First-principles data

| Compound | Space group | System | Functional | Remark | Result |
|---|---|---|---|---|---|
| inverse Heusler Mn2NiSn | - | - | LDA (VWN) | not the ground state | average DOS within approximately ±0.2 eV of the Fermi level 1.856 states/eV per atom; mean carrier speed at the Fermi energy 1.661 10⁵ m/s; spin polarization P close to the Fermi level -67.65 %; largest local spin magnetic moment μ_spin 3.308 μ_B |
| Ba2GeSn | Amm2, orthorhombic | - | r2SCAN+SOC | - | average DOS within approximately ±0.2 eV of the Fermi level 0.303 states/eV per atom; mean carrier speed at the Fermi energy 3.099 10⁵ m/s |
| Hg2Te5Zn3 | R3m, rhombohedral | - | PET-MAD-S 1.6 (machine-learned potential) | - | minimum optical phonon frequency ω_min at the Γ point (imaginary modes negative) 19.23 cm⁻¹ |
| Ge4SiSn3 | Cm, monoclinic | +3% uniaxial strain along [001] | GFN1-xTB (tight binding) | - | energy relative to the unstrained structure 4.351 meV atom⁻¹; tension-positive uniaxial stress 1.662 GPa |